Calculated properties

| Formula | Case | Method | Remark | Result |
|---|---|---|---|---|
| a-InGaZnO (In:Ga:Zn = 2:2:1) | In atom (bonded to 6 O; 2.79 Å from the defect) at interstitial H (charge -1; as H on metal; nearest metals In at 1.9 Å, In at 2.0 Å, In at 2.8 Å, In at 3.1 Å and In at 3.4 Å) | HSE06 on r²SCAN geometries | such values missed their lab check, which had only other elements; a learned potential made the glass; usually not the lowest form at this charge | C_Q(¹¹⁵In) 103 MHz |
| Ta-doped Σ7 (321)[-111] symmetric tilt grain boundary of bcc Mo | occupying Mo lattice sites, 5.38 solutes per nm² | PBEsol + Landauer transport | the same calculation in r2SCAN missed its lab check on pure metals' clean boundaries; the solute changed the boundary's structure; may not be converged | additional specific resistance due to the solute 0.093 fΩ m²; AR 0.831 fΩ m²; 1 − T̄ (T̄ = mean electron transmission probability) 50.6 %; areal Landauer conductance 0.6087 ×10¹⁵ S/m² |
| a-InGaZnO (In:Ga:Zn = 4:1:1) | O atom (bonded to 3 In and 1 Ga; 3.72 Å from the defect) at an O vacancy (charge 0; the missing O was bonded to 3 In and 1 Zn; nearest metals In at 1.7 Å, In at 2.1 Å, Zn at 2.3 Å, In at 2.4 Å and Zn at 3.3 Å) | LAK on r²SCAN geometries | such values missed their lab check; a learned potential made the glass; it may ionize in a larger cell | ¹⁷O C_Q 1.91 MHz |
| θ-CuAl2(110) (Al-terminated) with one Ti_ads per cell | cut with its top layer 1.35 Å above the next (Al) layer, termination variant 1, 163 Å² surface cell | r2SCAN | - | average Al–Ti bond length between deposited atoms and the substrate 2.79 Å |
| gas-phase dissociative electron attachment e⁻ + AlH(nBu) → AlH + nBu⁻ | - | r²SCAN-D4//ωB97X-D3(BJ) | not checked against measurements | 0 K thermochemical limit for the reaction 2.10 eV |
| SiO(OH)2 → Si(OH)2 + O (gas phase) | - | PBE0-D3(BJ)//ωB97X-D3(BJ) | not checked against measurements | BDE(0 K) 5.61 eV |
| [TiO(C2H2O3)(OH)2]²⁻ anion in water | distorted trigonal bipyramidal, singlet, ligand bound by 1 alcohol O and 1 carboxyl O; ligand, in any protonation state: glycolate | B3LYP-D4/C-PCM with no outer waters | - | internuclear distance between the most positively charged H and the O bonded to it 0.968 Å; zero-point energy 188.2 kJ mol⁻¹; coordination number of titanium 5 |
| SiHCl3 on the Ge(100)-(2×1):Cl surface, one Cl on every dimer atom | molecularly adsorbed at 0.78 per nm² | r²SCAN+rVV10 | - | total Bader charge summed over the adsorbate atoms, net of nuclear charge 0.00 e; shift in the local vacuum level above the surface upon adsorption 0.22 eV |